DFT results

TaMnB4 [R3m, rhombohedral], +2% (0001) biaxial strain by PBEsol -> unit cell dimension a 3.055 angstrom, lattice parameter c 19.88 angstrom, crystallographic density Dx 8.655 g cm⁻³, average nearest-neighbor distance ⟨dNN⟩ 1.926 angstrom, d_min(B–first shell) 1.764 angstrom, maximum distance from B to its first-shell neighbors 2.036 angstrom